First-principles data

* Hf3 O10 Pb4 [I4/mmm, No. 139]: MACE-MPA-0 (machine-learned potential) E_form -2.5 eV/atom
* Ba1 Ca3 Ge4 O12 [Pm, No. 6], (100) plane strained biaxially by -1.2%: DFT (PBEsol) distance from calcium to the furthest atom in its first coordination sphere 2.664 Å, ε_zz (z normal to the (100) plane) 0.762 %
* Fe2 In1 Si1 [P4/mmm, No. 123]: DFT (r2SCAN) (remark: doubtful: it relaxed to a cell whose proportions differ from the given one's by over 8%) E_form 0.1 eV/atom
* Cu2 S1 Te1 Tl2 [Amm2, No. 38]: hybrid DFT (HSE06) E_form -0.2 eV/atom
* Al2 Hf2 Ni3 Rh1 [P3m1, No. 156]: MACE-MPA-0 (machine-learned potential) V/N 15 Å³ per atom
* Zr3TiV2Ge4 [Amm2]: hybrid DFT (HSE06) E_form -0.7 eV/atom
* Co2 Fe1 Pd1 [P3m1, No. 156]: DFT-LDA net magnetization 1.5 μB/atom
* Zr2S2SeTe [Cm]: rev-vdW-DF2 V/N 25 Å³ per atom
* Ba2 Br2 S1 [R-3m, No. 166], with the lattice vectors of Pb2SBr2: r²SCAN+rVV10 compression modulus 54 GPa
* AgAlGeS4 [I-4], +2% uniaxial strain along [001]: SCAN0 computed smallest direct gap 4.271 eV, median optical transition energy E_med 7.846 eV
* Ag2 S1 Te2 [C2/m, No. 12]: DFT (r2SCAN) lattice constant a 17.36 Å, b-axis lattice constant 4.324 Å, c 7.279 Å, ρ_calc 6.115 g cm⁻³, mean nearest-neighbour distance 2.561 Å, conventional unit-cell parameter β 90.92 deg
* C12 Zr1 [Fm-3m, No. 225]: r²SCAN+rVV10+SOC average DOS within approximately ±0.4 eV of the Fermi level 0.438 states/eV per atom